orthorhombic Y3SeS2 (Immm, No. 71) by PET-MAD-S 1.6 (machine-learned potential) -> transverse sound velocity vt of the polycrystalline aggregate 2.698 km s⁻¹, Debye temperature derived from elastic moduli 320.4 K
Fe3PdN (Pm-3m) by PBEsol -> mean density of states in a window of roughly ±0.4 eV centred on EF 0.944 states/eV per atom, near-EF spin polarization -52.07 %, maximum site-projected spin moment 2.500 μB
cubic Ga4SbAs3 (P-43m, No. 215) by LDA (remark: doubtful: it includes the strain energy of another functional's geometry) -> enthalpy of formation -0.23 eV per atom
hexagonal CoCu(11-20) surface (P-6m2, No. 187), 4.9-Å-thick slab by PBEsol -> mean density of states in a window of roughly ±0.2 eV centred on EF 1.089 states/eV per atom, near-EF spin polarization -69.55 %, maximum site-projected spin moment 1.847 μB
orthorhombic TaW3Si8(010) surface (Cmmm, No. 65), 3.9-Å-thick slab by PET-MAD-S 1.6 (machine-learned potential) -> surface energy per unit area 2.02 J m⁻²
rutile-type silica, neutral vacant O site (Vac_O), Si-rich chemical potentials, 24 atoms per supercell, biaxial ε∥ = +1.2% in (001) by PBE -> formation energy E_f 2.27 eV
orthorhombic ZrTiSi4(110) surface (F222, No. 22), 4.3-Å-thick slab by PBE -> calculated E_gap 0.00 eV
tetragonal Cd2ZnS3(100) surface (I-4m2, No. 119), 6.1-Å-thick slab by PBE -> CBM depth below vacuum 4.07 eV